Computed values

pristine TiN(100), reaction C2H5* → C2H4 + H* at a full inhibitor layer of iodoethane (bound by EtI → C2H5* + I*; 1.7 per nm²), simulation cell cross-section 1.78 nm²; transition-state theory on r2SCAN+rVV10 (remark: this method missed its lab check on layers' densities and losses); Arrhenius activation energy of the forward reaction (250 °C) 1.24 eV; log10 of the prefactor of the forward reaction in s⁻¹ (250 °C) 13.2; log10 of the rate constant of the forward reaction in s⁻¹ (250 °C) 1.2; log10 of the reverse rate constant in s⁻¹ (250 °C) 8.9; Arrhenius activation energy of desorption of the gaseous product (250 °C) 0.70 eV; log10 of the prefactor of desorption of the gaseous product in s⁻¹ (250 °C) 15.7
Pt(111) (clean surface), reaction C4H10O3P* → C4H9O3P + H* at a full inhibitor layer of butylphosphonic acid (bound by BuPO3H2 → PC4H10O3* + ½ H2; 4.8 per nm²), simulation cell cross-section 1.67 nm²; transition-state theory on optB88-vdW//r2SCAN+rVV10 (remark: r2SCAN+rVV10 missed its lab check on layers' densities and losses; the reference surface relaxed to a lower form); Arrhenius activation energy of the forward reaction (250 °C) 0.76 eV; log10 of the rate constant of the forward reaction in s⁻¹ (250 °C) 5.9; log10 of the reverse rate constant in s⁻¹ (250 °C) 11.0
Mo(110) (clean surface), reaction C7H15F3NSi* → CH2* + C6H13F3NSi* at a full inhibitor layer of (dimethylamino)dimethyl(3,3,3-trifluoropropyl)silane (bound by SiMe2(C2H4CF3)(NMe2) → SiC7H15NF3* + ½ H2; 2.0 per nm²), simulation cell cross-section 1.54 nm²; transition-state theory on rev-vdW-DF2//r2SCAN+rVV10 (remark: r2SCAN+rVV10 missed its lab check on layers' densities and losses; the reference surface relaxed to a lower form; with estimated vibrations); Arrhenius activation energy of the forward reaction (250 °C) 0.29 eV; log10 of the rate constant of the forward reaction in s⁻¹ (250 °C) 10.2; log10 of the forward rate per site in s⁻¹, ignoring the reverse reaction (250 °C) 10.2